Simulation summary

r²SCAN gives CoMnO3 (R3) (remark: doubtful) a volume of 9.6 Å3/atom.
GGA-PBEsol gives Ti4NbCu3 (P4/mmm) a volume of 14.7 Å3/atom.
r²SCAN predicts that Mo2AsP (Pmc21) has a volume of 15.4 Å3/atom.
PET-OMAD-S (machine-learned potential) gives RbCu3SSe (P3m1) a volume of 25.4 Å3/atom.
LDA gives CsAg₂Cl₃ (#71) a volume of 25.5 Å3/atom.
r²SCAN predicts that CaPtAu₂ (#123) has a volume of 18.3 Å3/atom.
GGA-PBEsol gives SrCaNi₂Si₂ (#99) a volume of 19.3 Å3/atom.
GGA-PBEsol predicts that YSc₂C₂ (#164) has a volume of 17.7 Å3/atom.